DFT results

| Crystal | Space group | Theory | Remark | Result | experimental value |
|---|---|---|---|---|---|
| Fe5O6 | P21/c | r²SCAN+U with independent particles and r²SCAN+U's gap, at long wavelengths | - | zero-frequency birefringence at the independent-particle level 0.287; independent-particle refractive index in the long-wavelength limit 2.52 | - |
| Cu6Ge2HI7 | P3m1 | r²SCAN with independent particles and HSE06's gap, at long wavelengths | - | zero-frequency birefringence at the independent-particle level 0.076; independent-particle refractive index in the long-wavelength limit 2.52 | - |
| gallium selenide | Pnnm | r²SCAN with independent particles and HSE06's gap, at long wavelengths | - | zero-frequency birefringence at the independent-particle level 0.609; independent-particle refractive index in the long-wavelength limit 3.21 | GaSe (phase not stated): size of the birefringence 0.376 (at 10600 nm), refractive index 2.94 (at 589 nm) |
| LiMgGa2AlTe4 | P21/c | r²SCAN+rVV10 with independent particles and HSE06's gap, at long wavelengths | - | zero-frequency birefringence at the independent-particle level 0.149; independent-particle refractive index in the long-wavelength limit 2.76 | - |
| Sn23O44 | C2/m | r²SCAN with independent particles and G0W0's gap, at long wavelengths | - | zero-frequency birefringence at the independent-particle level 0.115; independent-particle refractive index in the long-wavelength limit 1.97 | - |
| AuKRbSb | Pmmn | r²SCAN+rVV10 with independent particles and HSE06's gap, at long wavelengths | - | zero-frequency birefringence at the independent-particle level 0.584; independent-particle refractive index in the long-wavelength limit 2.72 | - |
| WV2O6 | Pbcn | r²SCAN+U with independent particles and r²SCAN+U's gap, at long wavelengths | - | zero-frequency birefringence at the independent-particle level 0.220; independent-particle refractive index in the long-wavelength limit 2.86 | - |
| orthorhombic indium monosulfide | - | r²SCAN+rVV10 with independent particles and HSE06's gap, at long wavelengths | - | zero-frequency birefringence at the independent-particle level 0.326; independent-particle refractive index in the long-wavelength limit 2.85 | - |
| CsB3Se5 | P212121 | an independent-particle absorption spectrum (r²SCAN+rVV10, shifted to HSE06's gap) | - | zero-frequency birefringence at the independent-particle level 0.227; polarization-dependent absorption edge shift 0.08 eV; independent-particle refractive index in the long-wavelength limit 2.21; high-frequency dielectric constant ε∞ in the independent-particle approximation 4.87; computed absorption onset offset E_onset − Eg 0.38 eV | - |
| titanium(III) oxide | Immm | r²SCAN+U with independent particles and r²SCAN+U's gap, at long wavelengths | - | zero-frequency birefringence at the independent-particle level 0.063; independent-particle refractive index in the long-wavelength limit 2.31 | - |
| Cu3LiK6Si2As6 | R32 | r²SCAN with independent particles and HSE06's gap, at long wavelengths | - | zero-frequency birefringence at the independent-particle level 1.158; independent-particle refractive index in the long-wavelength limit 2.98 | - |
| TcLaO5 | Cmcm | r²SCAN with independent particles and HSE06's gap, at long wavelengths | - | zero-frequency birefringence at the independent-particle level 0.138; independent-particle refractive index in the long-wavelength limit 2.14 | - |
| Hf8O15 | P1 | r²SCAN with independent particles and G0W0's gap, at long wavelengths | - | zero-frequency birefringence at the independent-particle level 0.088; independent-particle refractive index in the long-wavelength limit 2.17 | - |
| GaN3 | I4/mcm | r²SCAN with independent particles and HSE06's gap, at long wavelengths | - | zero-frequency birefringence at the independent-particle level 0.362; independent-particle refractive index in the long-wavelength limit 2.42 | - |
| ZnPb3O4 | P2_13 | r²SCAN with independent particles and HSE06's gap, at long wavelengths | - | zero-frequency birefringence at the independent-particle level 0.000; independent-particle refractive index in the long-wavelength limit 2.14 | - |
| PrAc2RhO7 | Cmcm | an independent-particle absorption spectrum (r²SCAN, shifted to HSE06's gap) | 4f levels left out | zero-frequency birefringence at the independent-particle level 0.134; polarization-dependent absorption edge shift 0.03 eV; independent-particle refractive index in the long-wavelength limit 2.66; high-frequency dielectric constant ε∞ in the independent-particle approximation 7.05; theoretical maximum solar cell efficiency for a film 50 nm thick 18.4 %; computed absorption onset offset E_onset − Eg 0.12 eV | - |
| Al4Au3Mg4LiO12 | C2/m | r²SCAN with independent particles and HSE06's gap, at long wavelengths | - | zero-frequency birefringence at the independent-particle level 0.314; independent-particle refractive index in the long-wavelength limit 2.23 | - |
| YSiBr5 | P21/m | r²SCAN with independent particles and HSE06's gap, at long wavelengths | - | zero-frequency birefringence at the independent-particle level 0.110; independent-particle refractive index in the long-wavelength limit 1.84 | - |
| Mo2Hg2O7 | P-1 | r²SCAN with independent particles and HSE06's gap, at long wavelengths | - | zero-frequency birefringence at the independent-particle level 0.421; independent-particle refractive index in the long-wavelength limit 2.39 | - |
| BaTl4Se7 | P42_12 | an independent-particle absorption spectrum (r²SCAN+rVV10, shifted to HSE06's gap) | - | zero-frequency birefringence at the independent-particle level 0.467; polarization-dependent absorption edge shift 0.19 eV; independent-particle refractive index in the long-wavelength limit 3.35; high-frequency dielectric constant ε∞ in the independent-particle approximation 11.24; theoretical maximum solar cell efficiency for a film 50 nm thick 14.3 %; computed absorption onset offset E_onset − Eg 0.12 eV | - |
| indium antimonate | Cmmm | r²SCAN+rVV10 with independent particles and HSE06's gap, at long wavelengths | - | zero-frequency birefringence at the independent-particle level 0.107; independent-particle refractive index in the long-wavelength limit 1.95 | - |
| CuYO3 | Pnma | r²SCAN+U with independent particles and r²SCAN+U's gap, at long wavelengths | - | zero-frequency birefringence at the independent-particle level 0.492; independent-particle refractive index in the long-wavelength limit 3.04 | - |
| Ba4BiZr2SbO12 | R3 | r²SCAN with independent particles and HSE06's gap, at long wavelengths | - | zero-frequency birefringence at the independent-particle level 0.015; independent-particle refractive index in the long-wavelength limit 2.09 | - |
| GaLiSb4 | F222 | r²SCAN+rVV10 with independent particles and G0W0's gap, at long wavelengths | - | zero-frequency birefringence at the independent-particle level 0.755; independent-particle refractive index in the long-wavelength limit 4.35 | - |
| GaIn2SiS3 | P-3m1 | r²SCAN with independent particles and HSE06's gap, at long wavelengths | - | zero-frequency birefringence at the independent-particle level 0.107; independent-particle refractive index in the long-wavelength limit 2.68 | - |
| AlCr12Rh7O48 | P1 | r²SCAN+U with independent particles and r²SCAN+U's gap, at long wavelengths | - | zero-frequency birefringence at the independent-particle level 0.114; independent-particle refractive index in the long-wavelength limit 3.03 | - |
| orthorhombic lanthanum titanium trioxide | - | r²SCAN+U with independent particles and r²SCAN+U's gap, at long wavelengths | - | zero-frequency birefringence at the independent-particle level 0.149; independent-particle refractive index in the long-wavelength limit 2.47 | - |
| ordered Mg0.5Hg0.5O | R-3m | r²SCAN with independent particles and HSE06's gap, at long wavelengths | - | zero-frequency birefringence at the independent-particle level 0.366; independent-particle refractive index in the long-wavelength limit 2.22 | - |
| UAgS3 | Pnma | r²SCAN with independent particles and HSE06's gap, at long wavelengths | - | zero-frequency birefringence at the independent-particle level 0.224; independent-particle refractive index in the long-wavelength limit 3.14 | - |
| CdCu2SiSeS3 | Cm | r²SCAN with independent particles and HSE06's gap, at long wavelengths | - | zero-frequency birefringence at the independent-particle level 0.050; independent-particle refractive index in the long-wavelength limit 2.56 | - |
| Rb3NaCuSiAs3 | P-6 | r²SCAN with independent particles and HSE06's gap, at long wavelengths | - | zero-frequency birefringence at the independent-particle level 0.853; independent-particle refractive index in the long-wavelength limit 2.74 | - |
| Zn3Si4H4Br6 | P-3m1 | r²SCAN+rVV10 with independent particles and HSE06's gap, at long wavelengths | - | zero-frequency birefringence at the independent-particle level 0.260; independent-particle refractive index in the long-wavelength limit 2.16 | - |